Crystal & Space group & System & Functional & Remark & Surface energy [J m⁻²] \\
\hline
Mn5Si3-type Nb$_5$Si$_3$ (10$\bar{1}$1) surface & - & - & r2SCAN meta-GGA & - & 2.4 \\
La$_3$BiO$_6$ (0001) surface & #148 & - & r2SCAN meta-GGA & may be polar & 0.8 \\
LaAsP$_4$ (100) surface & #11 & - & r²SCAN+rVV10 & may be polar & 1.2 \\
Ag2CuSbS4 & I-42m & (101) surface & r2SCAN meta-GGA & - & 0.3 \\
Ho$_2$RuIr$_3$ (11$\bar{2}$3) surface & #194 & - & r2SCAN meta-GGA & - & 2.2 \\
ZrPtGa & P-62c & (10-12) surface & r2SCAN meta-GGA & - & 1.8 \\
CaIrAl$_4$Si$_2$ (102) surface & #123 & - & r2SCAN meta-GGA & - & 1.1 \\
inverse spinel Zn$_2$SnO$_4$ (110) surface & #95 & - & r2SCAN meta-GGA & - & 1.2 \\